HfTi₃Cr₂Si₄ (Amm2) was studied in GGA-PBEsol, where its Ti–neighbour distance averaged over the 15 closest atoms equals 2.902 angstrom.